cubic intermetallic ScMg3 in Fm-3m / DFT-r2SCAN / shortest Mg–Mg bond length 3.08 angstrom / minimum scandium–magnesium bond distance d_min 3.08 angstrom